Calculated properties

formula	symmetry	case	theory	surface energy γ [J m⁻²]
NaTa2N3	P63/mmc	(0001) surface	r2SCAN	1.2